* Pa3P4 (No. 220), As substituting for P, 1 out of 16: HSE06 substitution energy 0.43 eV
* CdHgS2 (I-42d), Ga substituting for Cd, 1 in 8: PBEsol substitution energy 0.19 eV
* ordered MoSe1.5Te0.5 (No. 156), Zr substituting for Mo (next to 3 Se and 3 Te), 1 out of 8: r²SCAN+rVV10 (remark: doubtful: it includes the strain energy of another functional's geometry) substitution energy -0.76 eV
* ordered ZnS0.625Se0.375 (No. 25), As substituting for Se (site 2 of 2), 1 out of 6: r²SCAN+D3(BJ) substitution energy 2.18 eV
* Al2InAs3 (No. 31), Ga substituting for In, 1 out of 4: r2SCAN substitution energy -0.16 eV
* Ti2Ag (I4/mmm), Pd substituting for Ag, 1 in 9: PET-OMat-S (machine-learned potential) substitution energy -0.94 eV
* Ru4MnGe3 (No. 139), Al substituting for Ge (14-fold site), 1 out of 12: r2SCAN (remark: doubtful: it includes the strain energy of another functional's geometry) substitution energy -1.27 eV
* Rh7Pd (Fm-3m), In substituting for Pd, 1 in 4: PET-MAD-S 1.6 (machine-learned potential) substitution energy -0.77 eV
* ordered NbWSe0.5Te3.5 (No. 156), Bi substituting for Te (site 6 of 7), 1 out of 21: LDA (remark: doubtful: it includes the strain energy of another functional's geometry) substitution energy 1.40 eV
* Be2SSe (I-42d), Sb substituting for S, 1 in 8: PBEsol substitution energy 3.89 eV
* ilmenite TiMgO3, Te substituting for Ti, 1 out of 8: SevenNet-l3i5 (machine-learned potential) substitution energy 7.44 eV
* β-MoMgO4, Sn substituting for Mo (site 2 of 2), 1 out of 4: PBEsol substitution energy 7.09 eV
* VTi2HfN4 (No. 99), Zr substituting for Ti (site 1 of 2), 1 out of 8: PBEsol substitution energy 0.35 eV
* ordered ZnS0.5Te0.5 (No. 160), Sb substituting for S (site 1 of 2), 1 out of 8: PBEsol substitution energy 2.21 eV
* InSrBa2 (No. 1), Ca substituting for Ba (11-fold site), 1 out of 16: r2SCAN substitution energy -0.01 eV
* SnGe4Si (No. 6), Sb substituting for Sn (next to 3 Ge and 1 Si), 1 out of 4: PET-MAD-S 1.6 (machine-learned potential) substitution energy 0.36 eV